DFT results

compound; space group; theory; calculated minimum direct band gap [eV]
strontium indium sulfide (SrIn2S4); Cccm; HSE06 hybrid DFT; 3.30